## hydroxylated α-cristobalite SiO2(101) (single silanols, 4.9 OH/nm²), band of the Si-O stretch of OH bonded to Si (3 modes per cell) at the reacting site after the step O-HfCl3* + N2H4 → O-HfCl2(NHNH2)* + HCl (earlier: HfCl4 binds at O-H and loses Cl as HCl), 1.6 nm² cell
DFT-PBEsol results
remark: not checked against measurements; another conformer than in r2SCAN+rVV10; the product may have lower forms
IR intensity per cell with the field normal to the surface: 85 km/mol

## (0001) surface of β-Si3N4 bearing 6.0 NH2 and 6.0 NH per square nanometer, band of the free N-H stretch of hydrogen-bonded NH2 bonded to Si (one mode per cell) at the reacting site before the step N-HfCl(NH2)2* + NH3 → N-Hf(NH2)3* + HCl (earlier: HfCl4 binds at N-H and loses Cl as HCl, then NH3 replaces the grafted group's Cl with NH2, releasing HCl (twice)), 1.5 nm² cell
rev-vdW-DF2 results
remark: not checked against measurements
IR intensity per cell with the field normal to the surface: 0.8 km/mol

## clean 2×1-reconstructed Si(001) surface, band of the wag of AsH2 bonded to Si (mixed with the antisymmetric Si-C stretch of CH bonded to three Si; skeletal bend at CH bonded to three Si; one mode per cell) at the reacting site after the step AsH3(g) → AsH2* + H* (at the two atoms of one dimer (bare Si and bare C)), 2.4 nm² cell
r2SCAN+rVV10 results
remark: not checked against measurements; the product may have lower forms; less sure, as it couples to atoms that were held
IR intensity per cell with the field normal to the surface: 0.2 km/mol